DFT results

compound  symmetry  system  method  remark  result
Sn2ZrSe6  R-3, No. 148  -3.6% isotropic strain within the (0001) plane  optB88-vdW  -  energy relative to the unstrained cell 19.49 meV/atom; mean in-plane stress, positive in tension -3.518 GPa
SrSeO4 (strontium selenate)  I4_1/a, No. 88  under biaxial strain of -2.25% in the (001) plane, other dimensions fixed  PET-MAD-S 1.6 (machine-learned potential)  -  energy relative to the unstrained cell 9.366 meV/atom; mean in-plane stress, positive in tension -5.136 GPa
Zr2SnPtSe8  P3m1, No. 156  +1% isotropic strain within the (0001) plane  r2SCAN+D3(BJ)  -  energy relative to the unstrained cell 2.244 meV/atom; mean in-plane stress, positive in tension 1.433 GPa
GaAl5P5As  Cm, No. 8  -2% isotropic strain within the (001) plane  PET-OMAD-S (machine-learned potential)  -  energy relative to the unstrained cell 8.496 meV/atom; mean in-plane stress, positive in tension -3.320 GPa
CrAs2 (chromium diarsenide)  C2/m, No. 12  under uniaxial strain of +4.5% in the [001] direction  HSE06  -  energy relative to the unstrained cell 23.39 meV/atom; uniaxial stress, positive in tension 11.24 GPa
SrCu2O2  I4_1/amd, No. 141  under uniaxial strain of +2% in the [001] direction, other dimensions fixed  rigid-ion Morse (force field)  doubtful: it relaxed to a cell whose proportions differ from the given one's by over 8%  energy relative to the unstrained cell 3.128 meV/atom; uniaxial stress, positive in tension 3.481 GPa
Ga3Al2P2Sb3  R3m  +6.75% shear strain between [11-20] and [1-100]  PET-OMat-S (machine-learned potential)  -  energy relative to the unstrained cell 12.68 meV/atom; shear stress 2.312 GPa
ZnGeP2  P-4m2  +3% biaxial strain in the (001) plane, other dimensions held  r2SCAN  -  energy relative to the unstrained cell 20.05 meV/atom; mean in-plane stress, positive in tension 5.101 GPa
YClBr2  C2/m, No. 12  under biaxial strain of +2.25% in the (001) plane, other dimensions fixed  r2SCAN+D3(BJ)  -  energy relative to the unstrained cell 4.125 meV/atom; mean in-plane stress, positive in tension 0.833 GPa
VCrPt4  Pmmm, No. 47  under uniaxial strain of +3% in the [010] direction  SevenNet-l3i5 (machine-learned potential)  -  energy relative to the unstrained cell 2.492 meV/atom; uniaxial stress, positive in tension 1.872 GPa
HfZrN2O  I4mm, No. 107  under uniaxial strain of +1.5% in the [110] direction  r2SCAN  -  energy relative to the unstrained cell 2.845 meV/atom; uniaxial stress, positive in tension 3.609 GPa
Ca2AuCuP2  P-6m2, No. 187  -0.5% isotropic strain within the (10-10) plane  HSE06  -  energy relative to the unstrained cell 0.436 meV/atom; mean in-plane stress, positive in tension -0.710 GPa